Computed values

A kink in the [1-11]-directed step bounding the (110) terrace of cubic Ta [Im-3m, #229] (calculated on vicinal (13 11 -4) with 9.6 Å wide terraces and a kink–kink distance of 9.5 Å, no reconstruction) was studied in DFT (PBEsol) (remark: not checked against measurements; not converged with the slab's thickness or the k-mesh; depends on the convention for the step's length, here its perpendicular projection), where its formation energy of one of the two kink types equals 182 meV.
Within LDA on rescaled PBEsol geometries, a kink in the A-type step on the (111) surface of cubic Ni [Fm-3m, #225] (calculated on vicinal (659) with 8.1 Å wide terraces and a kink–kink distance of 8.6 Å, no reconstruction) (remark: the same calculation in r2SCAN+rVV10 missed its lab check) is found to have a kink formation energy Ek of 200 meV, an average distance between independent, thermally generated kinks as estimated at 25 °C of 300 nm, an average distance between independent, thermally generated kinks as estimated at 200 °C of 17 nm and an average distance between independent, thermally generated kinks as estimated at 400 °C of 4.1 nm.